We ran HSE06 on a neutral aluminum antisite on the gallium site (AlGa) (site 2 of 2) in InGa4AlN6 [R3, No. 146] (24-atom cell, from the pure elements) and found that its defect formation energy is -1.90 eV.